First-principles data

Formula & Symmetry & Functional & Cohesive energy E$_c$ including the spin-orbit interaction [eV/atom] \\
\hline
RbHfH2Cl8 & P-1 & r2SCAN+rVV10 & 3.31 \\